| formula | space group | case | theory | remark | result |
|---|---|---|---|---|---|
| cubic NpH<sub>2</sub> | Fm-3m | Ta replacing Np, site fraction 1/16 | PBEsol | not the ground state | electronic DOS in a window of about ±0.4 eV centered on the Fermi energy 1.410 states/eV per atom; spin polarization ratio near the Fermi energy 76.76 %; total magnetic moment per cell 57.52 μ_B; highest spin moment of any atom 2.901 μ_B |
| orthorhombic Hf<sub>4</sub>TiC<sub>2</sub>N<sub>3</sub> | Immm | Cl replacing C, site fraction 1/6 | HISS | - | electronic DOS in a window of about ±0.4 eV centered on the Fermi energy 0.258 states/eV per atom |
| Mo<sub>6</sub>AgSe<sub>8</sub> Chevrel phase | - | - | PBEsol | - | electronic DOS in a window of about ±0.4 eV centered on the Fermi energy 0.590 states/eV per atom |
| orthorhombic Co<sub>2</sub>NiPd | Pmm2 | - | TPSS | - | electronic DOS in a window of about ±0.4 eV centered on the Fermi energy 1.090 states/eV per atom; spin polarization ratio near the Fermi energy -71.54 %; highest spin moment of any atom 1.811 μ_B; CoNi–CoPd mixing energy (P-6m2 endmembers as reference) 21.60 meV atom⁻¹ |
| tetragonal Sc<sub>4</sub>ZrCu | P4/mmm | neutral Cu self-interstitial, 24-atom simulation cell | PBEsol | - | electronic DOS in a window of about ±0.4 eV centered on the Fermi energy 1.246 states/eV per atom |
| hexagonal Mg<sub>3</sub>Ga | P-6m2 | neutral Ga vacancy, 48-atom simulation cell | r2SCAN | - | electronic DOS in a window of about ±0.4 eV centered on the Fermi energy 0.368 states/eV per atom |
| cubic CaLaCo<sub>4</sub> | F-43m | - | PBEsol | - | electronic DOS in a window of about ±0.4 eV centered on the Fermi energy 1.373 states/eV per atom; spin polarization ratio near the Fermi energy -50.65 %; highest spin moment of any atom 0.832 μ_B |
| orthorhombic Ca<sub>2</sub>Pt<sub>2</sub>Ge | Fdd2 | - | r2SCAN | - | electronic DOS in a window of about ±0.4 eV centered on the Fermi energy 0.367 states/eV per atom |
| trigonal ScAuGa | P31m | Ni replacing Au (next to 6 Ga and 3 Sc), site fraction 1/9 | HSE06 | - | electronic DOS in a window of about ±0.4 eV centered on the Fermi energy 0.209 states/eV per atom |
| La2Au4Al3Si | P-4m2 | - | HSE06 | - | electronic DOS in a window of about ±0.4 eV centered on the Fermi energy 0.401 states/eV per atom |
| Bi2CuO4 | I4/mmm | Al substituting for Cu, 1 in 5 | BEEF-vdW | - | electronic DOS in a window of about ±0.4 eV centered on the Fermi energy 0.099 states/eV per atom |
| Bi-I | - | As substitutional, site fraction 1/32 | r2SCAN+SOC | doubtful | electronic DOS in a window of about ±0.4 eV centered on the Fermi energy 0.163 states/eV per atom |